Computed values

ScZr2N3I2 (space group R3m)
functional: r2SCAN+rVV10
density: 5.71 g/cm³
energy above competing phases: 108 meV/atom
cohesive energy: 5.89 eV/atom